## monoclinic BiCsSiS4 in P21/c, monoclinic
r2SCAN+rVV10 results
hole mass (along b): 2.3 m_e
hole mass (at 7° from c): 6.1 m_e
hole mass (at 7° from the normal to the bc plane): 11 m_e

## Ba4CoTa10O30 in Imm2
r2SCAN+U results
hole mass (along c): 1.8 m_e
hole mass (along a): 1.9 m_e
hole mass (along b): 7.0 m_e